RPBE run on Ti diffusion in bulk bcc Mo (remark: the same calculation in r2SCAN missed its lab check) finished: energy of the substitutional Ti above the most stable state of Ti there = 0.00 eV, energy of the pair of substitutional Ti and a vacancy on Mo sites above the most stable state of Ti there = 2.77 eV
HSE06 on r²SCAN geometries run on amorphous In-Ga oxide (In:Ga = 1:2), O atom (bonded to 1 In and 3 Ga at 1.86 to 2.16 Å), defect-free, quenched sample 1 (remark: such values missed their lab check; a learned potential made the glass) finished: quadrupole coupling C_Q of ¹⁷O = 2.74 MHz
RPBE//rev-vdW-DF2 run on reaction Al(CH3CH(CH2)CH3)3I* + Cu* → Al(CH3CH(CH2)CH3)2I* + Cu(CH3CH(CH2)CH3)* on Al-terminated θ-CuAl2(001) (remark: the surface itself rearranges; the saddle is only one stage's, and another may be higher; DFT didn't follow the whole path; the saddle is mainly another motion than the bond's breaking) finished: activation barrier from the separately adsorbed reactants = 0.36 eV
DFT (r2SCAN) run on amorphous In-Ga-Zn oxide (In:Ga:Zn = 5:1:3), O atom (bonded to 3 In and 1 Zn at 2.10 to 2.14 Å), defect-free, quenched sample 4 (remark: such values missed their lab check; a learned potential made the glass) finished: quadrupole coupling C_Q of ¹⁷O = -2.95 MHz, field-gradient asymmetry η = 0.56
harmonic transition-state theory on r²SCAN+rVV10//rev-vdW-DF2 run on the reaction MoO2Cl2* + SiCl3* → MoO2Cl* + SiCl4* on Si-terminated Mo3Si(110) (remark: the same calculation in rev-vdW-DF2 missed its lab check on barriers) finished: log10 of the forward rate constant in s⁻¹ (200 °C, per site at unit coverages) = -3.7, log10 of the forward rate constant in s⁻¹ (300 °C, per site at unit coverages) = -0.8, log10 of the forward rate constant in s⁻¹ (400 °C, per site at unit coverages) = 1.3, log10 of the backward rate constant in s⁻¹ (300 °C, per site at unit coverages) = 6.1
DFT (LDA) run on monoclinic (P21/c) ZrO2 with Zn on 6.25% of the cation sites and compensating vacancies on 3.12% of the O sites, stress-free, one quasi-random Zr30Zn2O62 cell (remark: not checked against measurements) finished: energy relative to the polar Pca21 phase = -39.4 meV per formula unit
r²SCAN-D4//ωB97X-D3(BJ) run on gas-phase ion-pair formation e⁻ + Si(O)HMe → Si(O)H⁺ (rearranged) + CH3⁻ + e⁻ (remark: not checked against measurements) finished: thermochemical threshold energy at 0 K = 10.07 eV
r²SCAN+rVV10 run on GaN(0001) slab with three F adatoms per four first-layer Ga atoms, surface F atom (bonded to Ga; level with the surface's top heavy atom; one of 3 alike) (remark: the slab has an unscreened polarization field) finished: bond length F-Ga = 1.77 Å
transition-state theory on optB88-vdW//r²SCAN+rVV10 run on amorphous HfO₂ with 6.7×10¹⁴ OH/cm², reaction O-H* + Ru(EtCp)2 → O-Ru(EtCp)* + EtCpH (Ru(EtCp)2 = bis(ethylcyclopentadienyl)ruthenium) at a full inhibitor layer of acetylacetone (enol) (bound by Hacac + OH* → C5H7O2* + H2O; 3.3 per nm²), in-plane cell area 1.19 nm², pressure of the gas 10 Pa (remark: not checked against measurements; a higher saddle may lie on the way; a surface atom is drawn up, over an unknown barrier; an unconfirmed saddle; crowded by its periodic images; one patch of a glass that a learned potential made; with estimated vibrations) finished: Arrhenius activation energy of the reaction from the adsorbed state (250 °C) = 3.98 eV, log10 of the rate constant of the reaction from the adsorbed state in s⁻¹ (250 °C) = -25.8
hybrid DFT (HSE06) run on nitrided GeO₂ film on the Ge(001) substrate, Ge atom (bonded to 4 O at 1.73 to 1.76 Å; 1.4 Å into the amorphous GeO2 from the interface) in a stack (remark: one small model of the interface) finished: intrinsic-atomic-orbital (IAO) charge of Ge (ground state) = 1.64 e
transition-state theory on ωB97M-V//r²SCAN+rVV10 run on methylated amorphous SiO₂ with 2.8 Si-CH₃/nm² and 1.4 OH/nm² (model of SiOCH), reaction Ru(PhEt)(Et-chd) → Ru(PhEt)* + Et-chd (Ru(PhEt)(Et-chd) = (1-ethyl-1,4-cyclohexadiene)(ethylbenzene)ruthenium) at a full inhibitor layer of bis(dimethylamino)dimethylsilane (bound by SiMe2(NMe2)2 + H* → SiC4H12N* + C2H7N; 0.7 per nm²), in-plane cell area 1.45 nm², pressure of the gas 10 Pa (remark: not checked against measurements; a spectator ligand has slipped on or left its metal; no saddle was found; one patch of a glass that a learned potential made; the products lie above the transition state; the slab may have a lower form; with estimated vibrations) finished: log10 of the net rate per site in s⁻¹, ignoring competing reactions (150 °C) = -35.9, log10 of the net rate per site in s⁻¹, ignoring competing reactions (250 °C) = -29.0, log10 of the net rate per site in s⁻¹, ignoring competing reactions (350 °C) = -24.3
DFT (r2SCAN) run on orthorhombic ZrO₂ (Pca2₁, no. 29), Au_Zr finished: Bader charge of the Au atom (defect charge +1) = 1.68 e, Bader charge of the Au atom (defect charge 0) = 1.42 e, Bader charge of the Au atom (defect charge -1) = 1.23 e, Bader charge of the Au atom (defect charge -2) = 0.93 e, Bader charge of the Au atom (defect charge -3) = 0.46 e
PBE0-D3(BJ)/SMD//B3LYP-D4 run on aqueous-phase Si–Br bond breaking by F⁻ attack on a Si(SiH₃)₃–Br cluster representing silicon after halogen etching, associative attack at 1 molar etchant, with 3 more water molecules included explicitly (remark: this method missed its lab check; no saddle was found, so a constrained structure stands in for it) finished: Gibbs energy of the second transition state relative to the separated reactants (Si-Br breaks, 25 °C) = 18.4 kJ/mol
DFT (r2SCAN) run on the (11-23) twin boundary in WC-type WC finished: shortest C-C distance = 1.57 Å, shortest C-W distance = 1.99 Å, shortest W-W distance = 2.65 Å
RPBE//rev-vdW-DF2 run on Al(CH₃)/Pt(111), simulation cell of 1.29 nm² in the surface plane (remark: not checked against measurements; the surface itself rearranges; a forced packing, past saturation) finished: mean formation energy per adsorbate (10.9 per nm², against Al(s), CH4(g) and H2(g)) = -0.26 eV
HSE06 on r²SCAN geometries run on amorphous oxide with a metal composition of In:Ga:Zn = 3:2:1, O atom (neighbours In at 2.19 Å (which has 6 O), In at 2.19 Å (5 O), In at 2.23 Å (5 O), In at 2.50 Å (6 O), In at 2.54 Å (5 O); 2.64 Å from the defect) at interstitial H (charge -1; as H on metal; nearest metals In at 1.7 Å, In at 2.0 Å, Ga at 2.6 Å, Ga at 2.7 Å and Ga at 3.5 Å) (remark: such values missed their lab check; a learned potential made the glass; usually not the lowest form at this charge) finished: quadrupole coupling C_Q of ¹⁷O = 2.95 MHz, field-gradient asymmetry η = 0.18
DFT (r2SCAN) run on amorphous InGaZnO4 of low density (4.75 g/cm³), Ga atom (bonded to 4 O; 3.19 Å from the defect) at an O vacancy holding two H (charge 0; as two H on metals; the missing O was bonded to 2 In and 1 Ga; nearest metals Ga at 1.7 Å, In at 2.0 Å, In at 2.4 Å, Ga at 3.3 Å and Zn at 3.8 Å) (remark: such values missed their lab check; a learned potential made the glass) finished: quadrupole coupling C_Q of ⁷¹Ga = 11.6 MHz, field-gradient asymmetry η = 0.75
HSE06 + transition-state theory with r²SCAN prefactors run on oxygen vacancy in amorphous Ga–Zn–O (Ga:Zn = 1:1), number of atoms: 162, sample index: 7 (remark: a learned potential made the glass; not checked against measurements) finished: activation energy of the defect's diffusivity (charge +2, 100 to 400 °C) = 1.73 eV, log10 of the diffusivity's Arrhenius prefactor in cm²/s (charge +2, 100 to 400 °C) = -0.9
HSE06-D3(BJ)//r²SCAN+rVV10 run on amorphous Ta₂O₅ with 4.7×10¹⁴ OH/cm², reaction C5H7O2* + H2O → Hacac + OH* at a full inhibitor layer of acetylacetone (enol) (bound by Hacac + OH* → C5H7O2* + H2O; 3.1 per nm²), lateral cell area: 1.27 nm² (remark: r2SCAN+rVV10 missed its lab check on layers' densities and losses; one patch of a glass that a learned potential made; the slab has a lower form; the top comes before the co-reactant splits) finished: activation barrier (from the adsorbed state) = 0.50 eV, transition-state energy (relative to the separated reactants) = -0.02 eV
B2GP-PLYP-D3(BJ)//ωB97X-D3(BJ) run on gas-phase dissociative electron attachment e⁻ + InMe(OtBu) → In(OtBu)⁻ + CH3 (remark: not checked against measurements) finished: thermochemical threshold energy at 0 K = 0.44 eV
RPBE//r²SCAN+rVV10 run on clean Cu(111) surface, reaction Et2S → C4H9S* + H* (by C-H scission; Et2S = diethyl sulfide), lateral cell area: 0.88 nm² (remark: not checked against measurements) finished: reaction energy (from the separated reactants to the adsorbed products, with the surface annealed) = 1.09 eV
DD-r²SCAN run on zinc blende SiGe, Vac_Si, atomically ordered alloy, global-minimum geometry for each charge state q (remark: the spin is unsure; not checked against measurements) finished: relaxation volume (charge 0) = -16.1 Å³, slope of the formation energy with tensile biaxial strain in the (001) plane (charge 0, minimum over orientations) = 20 meV/%, slope of the formation energy with tensile biaxial strain in the (001) plane (charge 0, maximum over orientations) = 300 meV/%, slope of the formation energy with tensile strain under uniaxial stress along [110] (charge 0, minimum over orientations) = 10 meV/%, slope of the formation energy with tensile strain under uniaxial stress along [110] (charge 0, maximum over orientations) = 145 meV/%
spin-polarized r²SCAN+rVV10 on geometries relaxed without spin run on a shorted capacitor of tetragonal (P4mm) BaTiO3 (001) between SrO-ended SrVO3(001) electrodes, 17 cation planes thick, ending in TiO2, cubic perovskite SrVO3 strained to fit the film, abrupt single-domain model (remark: the same calculation in HSE06 missed its lab check; sensitive to spin; carriers spilled into the film in r2SCAN+rVV10, so barriers and fields reflect a pinned band edge, not the interface) finished: electron barrier (interface that the polarization points away from) = 0.57 eV, electron barrier (interface that the polarization points toward) = -0.32 eV, hole barrier (interface that the polarization points away from) = 1.65 eV, hole barrier (interface that the polarization points toward) = 2.53 eV
RPBE ΔSCF on r²SCAN+rVV10 geometries run on pristine C54 TiSi₂(001), surface Ti atom (bonded to 8 Si, and to Cl of the adsorbate; 0.1 Å above the adsorbate-free surface's top heavy atom; one of 2 alike) beside reacted SiH2Cl2 (split into SiH2 (on Si and Ti) and 2 × Cl (on Ti)), adsorbed at a surface density of 0.64 × 10¹⁴ per cm² (remark: its lab check passed, but had no case like this; the thin slab distorts; the surface is metastable, as it has a lower form; other products may be lower) finished: core-level Ti 2p3/2 binding-energy shift (relative to the substrate's own line) = 0.82 eV